First-principles data

| Crystal | Symmetry | Method | Remark | Energy of mixing from CdSe and HgSe in the Fm-3m structure [meV/atom] |
|---|---|---|---|---|
| ordered Cd<sub>0.5</sub>Hg<sub>0.5</sub>Se | P4/mmm | r2SCAN meta-GGA | doubtful | 6.316 |
| ordered Cd<sub>0.75</sub>Hg<sub>0.25</sub>Se | Pm-3m | mBEEF | doubtful: the cell and its end members may not have kept one structure | 0.967 |
| ordered Cd<sub>0.25</sub>Hg<sub>0.75</sub>Se | Pm-3m | DFT (PBEsol) | doubtful: the cell and its end members may not have kept one structure | 2.502 |